Computed values

At the r2SCAN level, tetragonal BaMn$_{2}$As$_{2}$ (barium manganese arsenide) (I4/mmm) shows an rms displacement of Ba along c at 298 K of 0.121 Å, a r.m.s. amplitude of thermal vibration of Ba transverse to the c-axis at T = 298 K of 0.114 Å, an rms displacement of Mn along c at 298 K of 0.106 Å, a r.m.s. amplitude of thermal vibration of Mn transverse to the c-axis at T = 298 K of 0.091 Å, an rms displacement of As along c at 298 K of 0.096 Å and a r.m.s. amplitude of thermal vibration of As transverse to the c-axis at T = 298 K of 0.093 Å. According to HSE06 with spin–orbit coupling, electrons in La3MoN5 (I4/mcm) has a peak τ-scaled power factor σS²/τ at room temperature of 14 ×10¹⁰ W/(m K² s), a peak τ-scaled power factor σS²/τ at 600 K of 33 ×10¹⁰ W/(m K² s) and a peak τ-scaled power factor σS²/τ at 900 K of 44 ×10¹⁰ W/(m K² s). According to r2SCAN, Ta$_{3}$AlC$_{2}$ MAX phase has a sum of the 0 K compliance matrix elements S$_{11}$ and S$_{12}$ of 2.05 1/TPa, an elastic compliance constant s$_{13}$ at T = 0 K of -0.71 1/TPa and an elastic compliance constant s$_{33}$ at T = 0 K of 3.05 1/TPa. At the r2SCAN+rVV10 and r2SCAN level, orthorhombic Ba$_{2}$MgAsP (Cmc2$_{1}$) shows a C$_{11}$ of 82.8 GPa, a C$_{12}$ of 23.0 GPa, a C$_{13}$ of 25.7 GPa, a C$_{22}$ of 62.7 GPa, a C$_{23}$ of 31.9 GPa and a C$_{33}$ of 57.1 GPa. According to r2SCAN, rhombohedral potassium barium niobium oxide KBa$_{3}$NbO$_{6}$ (R-3c) has a highest phonon frequency ω$_{max}$ of 655 cm-1, an average phonon frequency ⟨ω⟩ of 254 cm-1, a Θ$_{D}$ from the first moment of the phonon DOS of 488 K, a widest gap in the phonon density of states of 74 cm-1, a zero-point energy of 47.3 meV per atom and a specific heat c$_{v}$ at 298 K of 0.368 J/(g K). According to r2SCAN+U, monoclinic lanthanum cobalt indium oxide La$_{2}$CoInO$_{6}$ (P2$_{1}$/c) (at 600 K) has a frequency at which the normalised accumulated lattice thermal conductivity reaches 50% of 53 cm-1 and a frequency at which the normalised accumulated lattice thermal conductivity reaches 90% of 220 cm-1. According to r2SCAN with spin–orbit coupling, Heusler YPd$_{2}$Bi (remark: The undoped crystal's own electrons and holes change the coefficient by 10 μV/K or more up to 10²¹ per cm³ at 300 K, up to 10²¹ at 600 K and up to 10²¹ at 900 K, and the second set's often at heavier doping and lower temperature too. Those values hang on the overlap, and on giving electrons and holes the same relaxation time. HSE06 gives these bands no gap) has an undoped electrical conductivity over relaxation time at room temperature of 170 ×10¹⁸ per Ω m s, an undoped electrical conductivity over relaxation time at 600 K of 180 ×10¹⁸ per Ω m s and an undoped electrical conductivity over relaxation time at 900 K of 190 ×10¹⁸ per Ω m s. According to r2SCAN, Ca3Al2N4 (Pnna) (at 600 K) has a phonon frequency below which 50% of the heat is carried for a grain size of 100 nm of 105 cm-1 and a phonon frequency below which 90% of the heat is carried for a grain size of 100 nm of 488 cm-1. According to r2SCAN, orthorhombic Ca$_{5}$TiN$_{4}$F$_{2}$ (Amm2) has a n (E ∥ a) of 2.086, a n (E ∥ b) of 2.168 and a n (E ∥ c) of 2.147. According to r2SCAN, rhombohedral Mg$_{3}$Si$_{9}$B$_{36}$C (R3m) has an rms displacement of C along c at 298 K of 0.052 Å and a r.m.s. amplitude of thermal vibration of C transverse to the c-axis at T = 298 K of 0.056 Å. At the r2SCAN+rVV10 level, tetragonal LaPS$_{4}$ (I4$_{1}$/acd) (remark: without LO-TO splitting) shows a highest Γ-point phonon frequency of 589 cm-1. At the r2SCAN level, orthorhombic intermetallic LaNiSn (Pnma) shows a vibrational free energy at 50 K of 21 meV per atom, a vibrational free energy at 100 K of 15 meV per atom, a vibrational free energy at 200 K of -12 meV per atom, a vibrational free energy at 298 K of -49 meV per atom, a vibrational free energy at 600 K of -210 meV per atom and a vibrational free energy at 1000 K of -482 meV per atom. At the HSE06 with spin–orbit coupling level, BeZnSn2As4 (I-4) shows an intrinsic a-axis conductivity per unit relaxation time (σ$_{a}$/τ) at T = 600 K of 8.1e-05 ×10¹⁸ per Ω m s, an intrinsic a-axis conductivity per unit relaxation time (σ$_{a}$/τ) at T = 900 K of 0.0066 ×10¹⁸ per Ω m s, an intrinsic σ/τ along c at 600 K of 5.5e-05 ×10¹⁸ per Ω m s and an intrinsic σ/τ along c at 900 K of 0.0042 ×10¹⁸ per Ω m s. According to r2SCAN+rVV10, Ca(N3)2·2H2O (P21/c) has a vibrational free energy at 50 K of 165 meV per atom, a vibrational free energy at 100 K of 164 meV per atom, a vibrational free energy at 200 K of 157 meV per atom, a vibrational free energy at 298 K of 144 meV per atom, a vibrational free energy at 600 K of 80 meV per atom and a vibrational free energy at 1000 K of -49 meV per atom. At the r2SCAN with spin–orbit coupling level, monoclinic silver rhodium fluoride AgRhF$_{4}$ (P2$_{1}$/c) (remark: The undoped crystal's own electrons and holes change the coefficient by 10 μV/K or more up to 10¹⁸ per cm³ at 600 K and up to 10¹⁹ at 900 K, and the second set's often at heavier doping and lower temperature too. Those values hang on the gap, and on giving electrons and holes the same relaxation time. r2SCAN usually makes a gap too narrow. HSE06 gives these bands a gap of 2.27 eV) shows an intrinsic Seebeck coefficient along the direction of highest electrical conductivity at 600 K of 424 μV K⁻¹, an intrinsic Seebeck coefficient along the direction of highest electrical conductivity at 900 K of 202 μV K⁻¹, a thermoelectric power of the undoped crystal along its second-best conducting axis at 600 K of -182 μV K⁻¹, a thermoelectric power of the undoped crystal along its second-best conducting axis at 900 K of -179 μV K⁻¹, a Seebeck coeff. (intrinsic, 3rd most conductive direction, 600 K) of 57 μV K⁻¹ and a Seebeck coeff. (intrinsic, 3rd most conductive direction, 900 K) of 119 μV K⁻¹. According to r2SCAN, spinel magnesium gallate has a first-neighbor distance r(Mg–O) of 1.97 Å and a first-neighbor distance r(Ga–O) of 2.00 Å. At the r2SCAN with spin–orbit coupling level, WC-type niobium nitride (remark: The undoped crystal's own electrons and holes change the coefficient by 10 μV/K or more up to 10²⁰ per cm³ at 300 K, up to 10²¹ at 600 K and up to 10²¹ at 900 K, and the second set's often at heavier doping and lower temperature too. Those values hang on the overlap, and on giving electrons and holes the same relaxation time. r2SCAN can close a real gap. HSE06 gives these bands no gap) shows a Seebeck coefficient S$_{a}$ of the undoped material at room temperature of 27 μV K⁻¹, a Seebeck coefficient S$_{a}$ of the undoped material at 600 K of 45 μV K⁻¹, a Seebeck coefficient S$_{a}$ of the undoped material at 900 K of 56 μV K⁻¹, a Seebeck tensor component S$_{cc}$ at room temperature without doping of 37 μV K⁻¹, a Seebeck tensor component S$_{cc}$ at 600 K without doping of 62 μV K⁻¹ and a Seebeck tensor component S$_{cc}$ at 900 K without doping of 75 μV K⁻¹. At the r2SCAN+U level, Ca2HfMoO6 (P21/c) shows a root-mean-square displacement of Ca along one axis at 0 K of 0.049 Å, a root-mean-square displacement of Hf along one axis at 0 K of 0.027 Å, a root-mean-square displacement of Mo along one axis at 0 K of 0.030 Å and a root-mean-square displacement of O along one axis at 0 K of 0.057 Å. At the r2SCAN level, cubic intermetallic WAl$_{12}$ (Im-3) (at 300 K) shows a frequency at which the normalised accumulated lattice thermal conductivity reaches 50% of 78 cm-1 and a frequency at which the normalised accumulated lattice thermal conductivity reaches 90% of 244 cm-1. At the r2SCAN level, orthorhombic silver magnesium fluoride AgMgF$_{3}$ (Pnma) shows a static k value of 8.4. At the r2SCAN with spin–orbit coupling level, holes in Mg2Cd3TeS4 (I-4m2) shows a Seebeck coefficient (1e+18 cm⁻³ doping, 900 K) of 715 μV K⁻¹, a Seebeck coefficient (1e+19 cm⁻³ doping, 900 K) of 518 μV K⁻¹, a Seebeck coefficient (1e+20 cm⁻³ doping, 900 K) of 320 μV K⁻¹ and a Seebeck coefficient (1e+21 cm⁻³ doping, 900 K) of 114 μV K⁻¹. At the r2SCAN+rVV10 level, GaAs (P42/mnm) shows a mean force-constant self-term for Ga of 153 N/m and a mean force-constant self-term for As of 177 N/m. At the r2SCAN+U level, rhombohedral manganese scandium tin oxide MnSc$_{2}$SnO$_{6}$ (R3) (at 300 K) shows a third-order anharmonic force in classically sampled thermal configurations as a percent of the harmonic force of 15, a percentage share of four-phonon interactions in the scattering of heat-conducting phonons of 5 and a percentage contribution of tunneling to thermal conductivity of 3. According to HSE06, rock-salt strontium oxide (Fm-3m) has a high-frequency dielectric constant of 3.36, a refractive index n of 1.83, a Δn of 0.000, a below-bandgap Fresnel reflectance of 0.087 and an α$_{e}$ of 3.61 Å³ per formula unit. In experiments on SrO (Fm-3m), the electronic permittivity is 3.31 (NaCl type) and the refractive index is 1.867 (at 600 nm). At the r2SCAN and HSE06 level, BaCuTe2O7 (Ama2) shows a largest thickness-shear coupling k² of 0.5 %, a maximum effective transverse piezoelectric stress constant of a clamped thin film of 0.22 C/m2 and a largest energy harvesting figure of merit e$_{31}$,f²/ε of 0.4 GPa. At the r2SCAN level, full-Heusler Ru$_{2}$TiGa shows a T$_{c}$ assuming an effective Coulomb repulsion μ* of 0.10 of 2.5 K and a T$_{c}$ assuming an effective Coulomb repulsion μ* of 0.16 of 0.71 K. According to r2SCAN, orthorhombic strontium nickel silicide SrNi$_{2}$Si (Pmmn) has a resistivity ρ at 300 K of 11.0 μΩ-cm. At the r2SCAN level, cubic strontium calcium molybdenum oxide Sr$_{2}$CaMoO$_{6}$ (Fm-3m) shows a formation enthalpy of -2.87 eV atom⁻¹. At the r2SCAN level, orthorhombic BiVO$_{4}$ (bismuth vanadate) (Pbcn) shows a centroid of the Bi-projected phonon DOS of 86 cm-1, a centroid of the V-projected phonon DOS of 398 cm-1 and a centroid of the O-projected phonon DOS of 406 cm-1. According to r2SCAN, alpha-Ga$_{4}$GeO$_{8}$ (at 300 K) has a median group velocity of heat-carrying phonons along the direction of highest thermal conductivity of 2.9 km/s and a median lifetime of the phonons responsible for heat conduction along the easiest heat-flow direction of 8.5 ps. According to HSE06 with spin–orbit coupling, n-type carriers in orthorhombic indium phosphide InP$_{5}$ (Pmc2$_{1}$) has a (S²σ/τ)_max at room temperature subject to abs(S) ≥ 100 μV/K of 5.6 ×10¹⁰ W/(m K² s). According to r2SCAN+U, Ruddlesden-Popper Sr$_{3}$Fe$_{2}$O$_{6}$ (I4/mmm) has a formation enthalpy of -2.55 eV atom⁻¹. In experiments on it, the formation enthalpy is -684.6 kcal/mol, or -2.699 eV/atom (298 K).